DFT results

At the DFT (r2SCAN) level, Ga2InAu6 [C2/c, no. 15] shows a volume per atom of 18.4 Å^3/atom. At the r²SCAN+U level, Fe2V3SbP6O24 [P1, no. 1] shows an elastic modulus c44 of 53.9 GPa, an elastic modulus c55 of 56.4 GPa, an elastic modulus c66 of 54.6 GPa, an elastic modulus c14 of 0.2 GPa, an elastic modulus c15 of 10.5 GPa and an elastic modulus c16 of 1.9 GPa. According to DFT (r2SCAN), CeCoGe3 [I4mm] has a real part of the dielectric function at 633 nm of 7.4 and an imaginary dielectric function ε2(633 nm) of 26. At the DFT (r2SCAN) level, Fe4Zr4Ge7 [I4/mmm, no. 139] shows a N(EF) of 0.45 per eV per atom. At the DFT (r2SCAN) level, NiTm2As2 [P63/mmc, no. 194] shows a principal EFG component Vzz at the Ni site of 3.33 ×10²¹ V/m², a (Vxx − Vyy)/Vzz at the Ni site of 0.00, a magnitude of e²qQ/h at the Ni site of 13.0 MHz and a highest Ni NQR frequency of 6.52 MHz. At the r²SCAN shifted to the HSE06 gap level, Nd2W2O13Te2 [P-1, no. 2] shows a n∞ of 2.10, a high-frequency dielectric constant ε∞ of 4.40, a refractive index at 589 nm of 2.15, a long-wavelength refractive-index anisotropy of 0.081, a birefringence (λ = 589 nm) of 0.090 and a constringence of 28. According to DFT (r2SCAN), Zn7AuSr2 [P-4m2, no. 115] has a volume-specific absorption cross-section σ_abs/V of a small sphere in H₂O (400–700 nm) of 23 μm²/μm³ and a volume-specific absorption cross-section σ_abs/V of a small sphere in H₂O (700–1350 nm) of 3.5 μm²/μm³. At the DFT (r2SCAN) level, ScInAl [P-6m2] shows a worst-axis resistivity scaling figure of merit ρ0 × λ of 23.9 ×10⁻¹⁶ Ω m².